DFT-r2SCAN predicts that an O atom (neighbours Ga at 1.85 Å (which has 4 O), Ga at 1.87 Å (4 O), In at 2.12 Å (5 O); 2.42 Å from the defect) at an O vacancy (charge +2; the missing O was bonded to 2 In and 1 Ga; nearest metals Ga at 2.1 Å, In at 2.2 Å, In at 2.3 Å, In at 3.2 Å and Zn at 3.3 Å) in amorphous In-Ga-Zn oxide (In:Ga:Zn = 3:1:1) (remark: not checked against measurements; a learned potential made the glass; includes a lasting rearrangement of the glass; without the cell's charged background, about 0.2 eV higher per unit of positive charge; with the core hole its sign may differ) has an O 1s BE shift (initial state only) vs. mean O BE of the defect-free film of 0.39 eV and a change in the atom's initial-state O 1s binding energy on introducing the defect of 0.73 eV.

HSE06-D3//r²SCAN+rVV10 predicts that TaCl5 on an a-HfO2 slab with a surface density of 6.7 F per nm² (associative (non-dissociative) adsorption at 0.84 nm⁻²) (remark: not checked against measurements; one small patch, and a learned potential made the glass; the surface is metastable, as it has a lower form) has a ΔE_ads (negative means binding) of -2.14 eV.

ωB97M-V//ωB97X-D3(BJ) predicts that the gas-phase protolysis MoH2Cp2 + HN(CH3)2 → MoH(N(CH3)2)Cp2 + H2 has a κ_Eck at 100 °C for the highest-lying TS of 1.2, a κ_Eck at 200 °C for the highest-lying TS of 1.1, a κ_Eck at 300 °C for the highest-lying TS of 1.1 and a κ_Eck at 400 °C for the highest-lying TS of 1.1.

PW6B95-D3(BJ)//ωB97X-D3(BJ) gives gas-phase ligand exchange between GaF3 and SiH2I2 to form GaF2I and SiH2FI (remark: not checked against measurements) an enthalpy of reaction at 298 K of -104.4 kJ/mol.

DFT-HSE06 predicts that monoclinic (P21/c) HfO2 with Y on 9.38% of the cation sites and V on 9.38% of the cation sites (stress-free, one quasi-random Hf26Y3V3O64 cell) has a one third of the trace of the static dielectric tensor at fixed strain of 20.9, a smallest principal component of the clamped static dielectric tensor of 16.1, a middle eigenvalue of the static dielectric tensor at fixed strain of 21.7 and a largest principal static dielectric constant at fixed strain of 24.9.

LAK on r²SCAN geometries predicts that a Ga atom (bonded to 5 O; 3.70 Å from the defect) at an O vacancy with one H 3.1 Å away (charge -1; as H on metal; the missing O was bonded to 3 Ga; the metals nearest to the vacant site are Ga at 1.6 Å, Ga at 2.3 Å, Ga at 2.6 Å, Ga at 3.0 Å and Zn at 3.2 Å) in amorphous In-Ga-Zn oxide (In:Ga:Zn = 1:4:1) (remark: such values missed their lab check; a learned potential made the glass; it may ionize in a larger cell; metals trap two of the electrons, and in HSE06 such forms are almost never as stable as charge +1; includes a lasting rearrangement of the glass) has a nuclear quadrupole coupling constant C_Q of ⁷¹Ga of 14.2 MHz.

r²SCAN+rVV10 gives O3 adsorbed on fluorinated wurtzite ZnO(0001), with 5.6 bridging F per nm² (associative (non-dissociative) adsorption at 0.92 nm⁻²) (remark: the gap nearly closes, so it's sensitive to the cell and method; the slab has an unscreened polarization field; a bond of the surface opens) a closest bonding distance of adsorbate O to surface Zn of 2.04 Å and a largest O-O bond length change, adsorbed minus free molecule of 0.108 Å.

HSE06-D3(BJ)//r²SCAN+rVV10 predicts that the reaction Si* + 4 iPrOH(g) → Si vacancy holding 4 H + Si(OiPr)4(g) at a top Si atom (originally bonded to 4 O) on amorphous SiO2 with 1.4 free OH per nm² (A = 1.45 nm² per surface cell) (remark: r2SCAN+rVV10 missed its lab check on which materials etch; a state may be metastable; another Si also takes a fifth neighbour, which the equation doesn't show; one patch of a glass that a learned potential made; the site is in a strained three-membered ring; the surface is metastable, as it has a lower form) has an energy of the overall reaction per atom removed of -2.59 eV.

DD-RSH-CAM predicts that Bi on Be's site in wurtzite BeO (P63mc) has a free-to-bound emission linewidth at 300 K (hole capture in charge state 0) of 0.89 eV.

ωB97M-V//ωB97X-D3(BJ) predicts that the gas-phase dissociative ionization e⁻ + Co(CO)(NO)(NMe3) → Co(NO)(NMe3) + CO⁺ + 2 e⁻ (remark: not checked against measurements; spin-contaminated) has a reaction threshold energy from thermochemistry at 0 K of 15.37 eV.

rev-vdW-DF2 predicts that SiH4 adsorbate on RuSi(110) in the CsCl structure, terminated by both Ru and Si, carrying 14.4 preadsorbed F per nm² (lateral cell area: 0.97 nm²) (remark: the surface itself rearranges; an adsorbed state may be short-lived; only a state on top of the layer, and a chemisorbed one may have been missed; it may split as it lands; the layer has a lower arrangement that the search missed; may include a further rebuilding of the surface; the layer is metastable) has a silicon–hydrogen bond length in the adsorbate of 1.49 Å.

HSE06 on r²SCAN+rVV10 geometries predicts that monoclinic (P21/c) HfO2 with Ti on 12.5% of the cation sites (clamped to the polar phase's (111) plane at +2% biaxial strain, in its own lowest orientation, one quasi-random Hf28Ti4O64 cell) (remark: not checked against measurements) has an energy above the polar Pca2_1 film of 3.1 meV per formula unit.

DFT-PBEsol gives polar orthorhombic (Pca21) ZrO2 with Si on 3.12% of the cation sites and Ti on 3.12% of the cation sites (stress-free, one quasi-random Zr30SiTiO64 cell, uniform polarization reversal with the polar and spacer layers swapping roles) (remark: the same calculation in r2SCAN+rVV10 missed its lab check; the polar phase is strongly distorted; real films switch at far lower fields) an intrinsic coercive field from the maximum slope of the switching path, forward of 3.4 MV/cm and a backward intrinsic coercive field (maximum-slope estimate from the switching path) of 3.5 MV/cm.

r²SCAN+rVV10 predicts that an AbC-AbC-stacked parallel MgI2 bilayer (site letters run upward through the stack, cations lowercase and anions uppercase) has a vertical separation between the closest atomic planes of neighboring layers of 3.569 Å, an interlayer shear mode (SM) frequency for rigid layers of 12.5 cm^-1 and a wavenumber of the rigid-layer breathing mode of 25.0 cm^-1.

r²SCAN on r²SCAN+rVV10 geometries gives a surface Cu atom (bonded to 2 H and O, and to C of the adsorbate; 0.7 Å below the adsorbate-free surface's top heavy atom) beside reacted AlEt3 (split into C4H10Al (on Cu and O) and C2H5O (with O from the slab, with no bond to the surface)) on bare Cu2O(111) surface (0.81 nm⁻² coverage) (remark: another termination may be more stable; the surface is metastable, as it has a lower form; other products may be lower) an initial-state Bader charge of Cu (no core hole) of 0.53 e and a Bader charge on core-ionised Cu, counting the hole's positive charge of 1.07 e.

G0W0@ωB97X-D3(BJ)//ωB97X-D3(BJ) predicts that gaseous ScCl3(NMe3) (name: trichloro(trimethylamine)scandium) (remark: not checked against measurements) has an EB of occupied level 13 (numbered from the HOMO, degenerate levels grouped) of 23.7 eV, an EB of occupied level 14 (numbered from the HOMO, degenerate levels grouped) of 24.3 eV, an EB of occupied level 15 (numbered from the HOMO, degenerate levels grouped) of 30.3 eV and an EB of occupied level 16 (numbered from the HOMO, degenerate levels grouped) of 39.5 eV.

PBE0-D3(BJ)/SMD//B3LYP-D4 with no outer waters gives the aqueous conversion of [Ga(C6H6NO6)(H2O)2] (octahedral, singlet, ligand bound by 1 amine N and 3 carboxyl O) to [Ga(C6H6NO6)(H2O)] (trigonal bipyramidal, singlet, ligand bound by 1 amine N and 3 carboxyl O) (balanced by liquid water; ligand, in any protonation state: nitrilotriacetate) (remark: not checked against measurements) a standard Gibbs energy change at 25 °C of 6.9 kJ/mol.

ωB97M-V//ωB97X-D3(BJ) gives the reactant complex of the gas-phase ligand exchange NbCp(CO)4 + AlH3 → NbH(CO)4 + AlH2Cp (multiplicity = 1) (remark: not checked against measurements) a H_rel (298 K, separated reactants as zero) of -37.1 kJ/mol.

r²SCAN+rVV10 predicts that the reaction GaCl3(g) → GaCl2* + Cl* (dissociative adsorption; GaCl2 goes to the N atom and Cl to the Al atom) at two bonded surface atoms (bare Al and bare N) on clean AlN(10-10) (1.23 nm² cell) (remark: this method missed its lab check on barriers; a higher saddle may lie on the way; the saddle covers only a later part of the step; the saddle covers only part of the step; the saddle may be that of another motion) has a backward reaction barrier of 0.25 eV.

ωB97X-D3(BJ) gives the reactant complex of the gas-phase insertion MoHCp(CO)3 + SiCl2 → Mo(SiHCl2)Cp(CO)3 (multiplicity = 1) a d(Mo–H) for the bond broken by the reaction of 1.75 Å, a MBO(Mo–H) for the bond broken during the reaction of 0.53, a Mo–Si distance (bond formed in the reaction) of 3.50 Å, a MBO of the Mo–Si bond that forms in the reaction of 0.19, a Si–H distance (bond formed in the reaction) of 1.81 Å and a MBO of the Si–H bond that forms in the reaction of 0.36.

G₀W₀@r²SCAN + r²SCAN relaxation energies gives an arsenic interstitial defect in zircon-type ZrSiO4 (remark: a lower state may be missing; an unsure finite-size correction; the host's gap may be too narrow; the guest may have taken a host atom's site; not converged with the cell's size; not checked against measurements) a (3+/+) thermodynamic transition level above the valence band edge of 3.97 eV.

r²SCAN with half a core hole predicts that an O atom (neighbours Ga at 1.86 Å (which has 4 O), In at 2.13 Å (5 O), In at 2.14 Å (6 O); 3.25 Å from the defect) at an O vacancy (charge +2; the missing O was bonded to 2 In and 1 Ga; nearest metals In at 2.1 Å, In at 2.4 Å, Ga at 2.8 Å, Ga at 3.1 Å and Zn at 3.3 Å) in amorphous InGaZnO_x (In/Ga/Zn molar ratio 2/3/1) (broadening = 1 eV, energy calibrated to expt. ZnO peak) (remark: such values missed their lab check; a learned potential made the glass; includes a lasting rearrangement of the glass) has a X-ray absorption onset E_onset at the O K edge (0.25 Mb criterion) of 531.59 eV, an O K-edge XAS centroid (528–548 eV) of 538.81 eV, a 1st peak energy in O K-XANES (of 4 peaks) of 533.2 eV, an O K-edge XAS peak position (peak 2 of 4) of 537.1 eV, an energy position of peak 3 of 4 in the O K-edge absorption spectrum of 540.0 eV and an energy of the 4th of 4 peaks in the oxygen K-edge X-ray absorption spectrum of 543.9 eV.

harmonic transition-state theory on optB88-vdW//rev-vdW-DF2 gives the reaction Rh(acac)2* → Rh(acac)* + acac* on Al/Rh-terminated RhAl(110) (acac: acetylacetonate) (remark: the same calculation in rev-vdW-DF2 missed its lab check on barriers; the barrier may be too low, as DFT didn't follow the whole path; the barrier may be far too high, as the path may not begin at the reactant's lowest pose) a log10(kf/s⁻¹) at 200 °C of 7.2, a log10(kf/s⁻¹) at 300 °C of 8.6, a log10(kf/s⁻¹) at 400 °C of 9.7 and a log₁₀(k_−1/s⁻¹), reverse step, per site with θ = 1 for each reacting adsorbate, T = 300 °C of 2.9.

r²SCAN+rVV10 on r²SCAN geometries predicts that cleavage on the (10-10) plane of TiB2 (P6/mmm) (isostructural with AlB2, split between atomic planes initially 0.87 Å apart, exposing B on one face and Ti on the opposite face) (remark: not checked against measurements; r2SCAN probably overstates the clean faces' magnetism) has a Griffith work of fracture after relaxation in a 1×1 in-plane cell (both fracture surfaces together) of 9.87 J m-2, an ideal work of separation W_sep to create two unrelaxed surfaces of 10.93 J m-2 and a peak cohesive stress in unrelaxed cleavage, approximated by the stress at r2SCAN's peak-stress opening of 68.5 GPa.